Relaxed structures from a DFT study of N on O's site next to N on O's site in HfZrO4 (Pc); polar orthorhombic phase, Hf and Zr in alternate (001) planes, on the O site with 2 Hf and 1 Zr at a mean 2.11 Å and the O site with 2 Hf and 2 Zr at a mean 2.19 Å

They can include metastable forms, forms that only their symmetry keeps from distorting, and reference structures, such as a clean host or a free molecule. Many lattices were held, and may come from another functional. Learned potentials proposed many of the starting structures, and made any amorphous part.

A supercell with the defect (24 Hf, 2 N, 94 O and 24 Zr atoms, charge +3, net moment 1 μB), relaxed in HSE06:
144
Lattice="-5.2731 -10.1022 5.0861 -5.25 5.0511 -10.1482 5.2808 -5.0511 -10.1641" pbc="T T T"
Zr -0.147 -1.19 -17.766
O -1.366 -4.862 -16.493
O -1.469 0.144 -16.482
O -0.728 -2.215 -15.947
Hf -2.392 -6.259 -15.215
Hf 0.204 -3.884 -15.227
Hf -2.433 -1.223 -15.2
O -3.814 -0.173 -13.968
O -1.176 0.171 -13.961
O -3.793 -5.26 -13.936
O -1.176 -4.866 -13.943
O -4.52 -2.86 -13.469
O -4.555 -7.929 -13.425
O -1.902 -7.237 -13.415
O 0.731 -2.867 -13.44
O -1.909 -2.187 -13.427
Zr -2.807 -8.915 -12.692
Zr -0.139 -6.212 -12.655
Zr 2.489 -3.859 -12.693
Zr -0.124 -1.197 -12.705
Zr -2.73 1.184 -12.662
Zr -5.403 -6.283 -12.631
Zr -2.756 -3.862 -12.638
O -4.063 -10.276 -11.406
O -1.424 -9.921 -11.394
O -4.05 -5.219 -11.391
O 1.243 -5.202 -11.42
O 3.895 -4.854 -11.427
O -4.017 -0.181 -11.423
O -1.37 0.188 -11.411
O -1.41 -4.86 -11.342
O -3.36 -7.885 -10.887
O -5.996 -7.279 -10.87
O -3.353 -2.844 -10.872
O 1.923 -2.839 -10.882
O -5.965 -2.188 -10.871
O -0.725 -2.184 -10.899
O -3.319 2.185 -10.856
O -0.687 -7.224 -10.829
Hf 0.187 -8.954 -10.155
Hf 2.872 -6.215 -10.176
Hf 0.194 -3.815 -10.164
Hf -2.454 -1.162 -10.165
Hf -5.054 1.188 -10.158
Hf -2.46 -11.302 -10.134
Hf -5.083 -8.938 -10.135
Hf -2.457 -6.251 -10.117
Hf -5.091 -3.874 -10.149
O -3.823 -10.29 -8.898
O -1.177 -9.951 -8.891
O -3.818 -5.221 -8.85
O 1.474 -5.202 -8.943
O -6.431 -4.877 -8.858
O 4.073 -4.862 -8.894
O -3.832 -0.181 -8.893
O -6.465 0.194 -8.916
O -1.175 0.205 -8.88
O -1.193 -4.799 -8.753
O 0.772 -7.967 -8.413
O -4.515 -7.913 -8.372
O -1.836 -7.273 -8.395
O 3.339 -7.23 -8.377
O 0.73 -2.837 -8.392
O -7.169 -2.181 -8.366
O -1.943 -2.153 -8.389
O -1.908 -12.282 -8.346
O -7.15 -7.234 -8.321
O -4.542 -2.861 -8.349
O -4.554 2.172 -8.347
Zr 0.025 -6.225 -7.882
Zr -2.768 -8.941 -7.656
Zr -0.128 -11.303 -7.616
Zr 2.517 -8.939 -7.63
Zr -5.377 -6.237 -7.572
Zr -8.019 -3.857 -7.585
Zr -2.889 -3.763 -7.626
Zr 2.474 -3.833 -7.591
Zr -0.172 -1.203 -7.623
Zr -5.433 -1.136 -7.624
Zr -2.79 1.174 -7.603
O 1.021 -5.15 -6.391
O -4.004 -10.323 -6.347
O 1.299 -10.345 -6.325
O -1.337 -9.854 -6.311
O -9.282 -5.234 -6.313
O -6.647 -4.868 -6.312
O -4.039 -0.193 -6.334
O -1.41 0.124 -6.322
O -3.995 -5.228 -6.241
N -1.318 -6.298 -6.066
O -3.363 -7.972 -5.869
O -0.819 -2.392 -5.926
O -0.714 -12.274 -5.783
O 1.844 -7.887 -5.841
N -0.692 -7.255 -5.811
O -5.96 -7.249 -5.786
O -8.599 -2.874 -5.766
O -3.381 -2.861 -5.813
O 1.912 -2.838 -5.769
O -5.992 -2.187 -5.828
O -3.361 2.19 -5.805
Hf 0.191 -13.976 -5.069
Hf -2.435 -11.272 -5.066
Hf -5.09 -8.978 -5.115
Hf -7.711 -6.223 -5.054
Hf -2.473 -1.178 -5.067
Hf 0.29 -9.119 -5.003
Hf -5.132 -3.832 -5.049
Hf 0.242 -3.794 -4.946
Hf -2.986 -6.454 -4.624
O -1.306 -4.935 -3.987
O -3.841 -10.234 -3.804
O -1.177 -9.955 -3.769
O -9.117 -5.25 -3.797
O -6.526 -4.848 -3.787
O -3.812 -0.164 -3.815
O -1.193 0.169 -3.813
O -4.017 -5.095 -3.656
O -4.388 -7.695 -3.483
O -1.948 -12.272 -3.253
O -7.168 -7.246 -3.257
O -4.544 -2.773 -3.299
O -1.868 -2.197 -3.317
O -1.876 -7.305 -3.173
O 0.744 -2.852 -3.232
Zr -2.781 -9.004 -2.46
Zr -5.518 -6.195 -2.466
Zr -0.144 -6.231 -2.549
Zr -2.795 -3.781 -2.495
Zr -0.137 -1.132 -2.513
O -1.401 -4.866 -1.322
O -4.072 -10.304 -1.243
O -1.419 -9.937 -1.215
O -4.05 -5.243 -1.208
O -3.38 -7.916 -0.741
O -6.012 -7.283 -0.728
O -3.358 -2.83 -0.744
O -0.721 -2.196 -0.742
Hf -5.091 -8.935 0.035
Hf -2.458 -6.229 -0.019
Hf -2.437 -11.285 0.063
O -3.826 -10.281 1.284
O -3.825 -5.254 1.286
O -4.559 -7.936 1.82
